Computed values

compound & case & method & remark & quadrupole coupling C_Q of ¹⁷O [MHz] \\
\hline
InGaZnO₄ (amorphous, quench rate = 3 K/ps) & O atom (bonded to 2 In, 1 Ga and 1 Zn; 3.92 Å from the defect) at interstitial H (charge +1; as a hydroxyl; nearest metals Ga at 2.3 Å, Zn at 2.4 Å, Zn at 2.5 Å, Ga at 2.6 Å and Zn at 3.2 Å) & LAK on r2SCAN geometries & such values missed their lab check; a learned potential made the glass; the sign means little, as η is near 1 & -2.28 \\